First-principles data

With r2SCAN, from the Fermi surface, we obtain for TbMn2Ge2 in I4/mmm a direction-averaged plasma frequency of 1.74 eV.